Simulation summary

compound & space group & case & measured & theory & remark & result \\
\hline
Mo₃ReSe₈ & No. 25 & Bi_Mo (site 1 of 3), substitution level 1/6 & - & PBE+D3(BJ) & - & unit-cell parameter a 3.410 Å; b lattice parameter 12.38 Å; cell parameter along the c axis 5.837 Å; average bond length at the dopant site (6 nearest neighbors) 2.761 Å; relative change in volume per atom 4.723 % \\
As₄P₃I₃ & No. 8 & isolated sheet, 4-layer slab & - & PBE+D3(BJ) & - & cleavage energy Ecl 0.44 J/m2 \\
B20 RuSi & - & As_Si, substitution level 1/16 & - & r²SCAN & - & ΔE_sub 1.42 eV \\
Sb₃In₂ & No. 164 & - & - & PBE & - & formation energy from the elements 0.06 eV per atom \\
Si₆C₅Ge & No. 1 & Bi_Ge, substitution level 1/4 & - & LDA & - & electronic density of states near the Fermi level (within about 0.4 eV) 0.078 states/eV per atom \\
Sn & Fm-3m & (110) surface, 6.8 Å film & Sn (β, I41/amd): work function 4.39 eV (photoelectric threshold) & BLYP & - & work function φ 3.72 eV \\
TiSn2Se6 & C2/m & sheet, 1 layer & - & LDA & - & work function φ 5.82 eV \\
Pb4TeS3 & Pm-3m & - & - & revTPSS & - & atomic volume 28.5 Å³ per atom \\
2H-MoS2 & P63/mmc & P substituting for S, 6.25% P & - & PBE+D3(BJ) & - & computed largest energy gap near the Fermi level 0.452 eV; computed occupied-unoccupied gap 0.000 eV \\
ZrTiS₄ & No. 11 & - & - & PBEsol & - & unit-cell parameter a 6.403 Å; b lattice parameter 3.655 Å; cell parameter along the c axis 9.868 Å; volumetric mass density 4.047 g cm⁻³; average nearest-neighbor distance 2.466 Å; angle β between the conventional lattice vectors a and c 108.2 ° \\
(112̄0)-oriented CoAg surface & No. 166 & d_slab = 8.1 Å & - & PBE & - & surface energy 1.04 J/m2 \\
(1 1 0)-oriented ZrOs surface & No. 221 & d_slab = 7.0 Å & - & PET-MAD-S 1.6 (machine-learned potential) & - & surface energy 2.65 J/m2 \\
Na₆ZnSe₃S & No. 186 & - & - & LDA & doubtful: it includes the strain energy of another functional's geometry & formation energy from the elements -1.04 eV per atom \\
(112̄0)-oriented CaCdAsBr surface & No. 187 & d_slab = 4.8 Å & - & HSE06 & - & computed smallest direct gap 2.744 eV \\
MgZnCl₄ & - & Cu_Zn in a sheet, 25% Cu-doped & - & PBE & - & ionisation energy 7.20 eV \\
FeB-type TiSi & No. 62 & - & - & WC & - & Fermi-level density of states 0.257 states/eV per atom \\